We ran Boltzmann equation in PET-MAD, on a structure that the potential relaxed and DFT didn't on monoclinic Cs2AuIn2GaTe6 (No. 15) (temperature: 300) and found that its mean relative phonon linewidth at room temperature (BTE, machine-learning potential) is 25.31 %.
When monoclinic K3Ga2As3O12 (No. 8) (temperature: 300) is calculated with Boltzmann equation in PET-MAD, on a structure that the potential relaxed and DFT didn't, the mean relative phonon linewidth at room temperature (BTE, machine-learning potential) is 9.72 %.
When trigonal MnGe4Te2 (No. 164) (temperature: 300) is calculated with Boltzmann equation in PET-OMat, on a structure that the potential relaxed and DFT didn't, the mean relative phonon linewidth at room temperature (BTE, machine-learning potential) is 1.51 %, the coherence fraction κ_C/κ_L at room temperature (MLIP, BTE) is 1.54 %, the fractional four-phonon scattering rate Γ_4/Γ_tot of heat-carrying phonons at room temperature from the Boltzmann transport equation (BTE) using an ML interatomic potential is 10.5 % and the MLIP-BTE mean free path Λ_50 at 50% thermal conductivity accumulation at room temperature is 30.4 nm.
When AgZnAuSiTe4 (I-4) (temperature: 300) is calculated with Boltzmann equation in PET-MAD, on a structure that the potential relaxed and DFT didn't, the mean relative phonon linewidth at room temperature (BTE, machine-learning potential) is 12.65 %.
We ran Boltzmann equation in PET-MAD, on a structure that the potential relaxed and DFT didn't on Sr3Se8 (P21/c) (temperature: 300) and found that its mean relative phonon linewidth at room temperature (BTE, machine-learning potential) is 12.39 %.
We ran Boltzmann equation in PET-MAD, on a structure that the potential relaxed and DFT didn't on LiCuSe (F-43m) (temperature: 300) and found that its mean relative phonon linewidth at room temperature (BTE, machine-learning potential) is 4.10 %.
We ran Boltzmann equation in PET-MAD, on a structure that the potential relaxed and DFT didn't on monoclinic Cs4SnO4 (No. 14) (temperature: 300) and found that its mean relative phonon linewidth at room temperature (BTE, machine-learning potential) is 8.70 %.
We ran Boltzmann equation in PET-MAD, on a structure that the potential relaxed and DFT didn't on K2GeTe4 (Pnma) (temperature: 300) and found that its mean relative phonon linewidth at room temperature (BTE, machine-learning potential) is 9.37 %.
We ran Boltzmann equation in PET-MAD, on a structure that the potential relaxed and DFT didn't on monoclinic Cs2PbSnTe4 (No. 14) (temperature: 300) and found that its mean relative phonon linewidth at room temperature (BTE, machine-learning potential) is 8.43 %.
When monoclinic Ag3VO4 (No. 15) (temperature: 300) is calculated with Boltzmann equation in PET-MAD, on a structure that the potential relaxed and DFT didn't, the mean relative phonon linewidth at room temperature (BTE, machine-learning potential) is 15.45 %.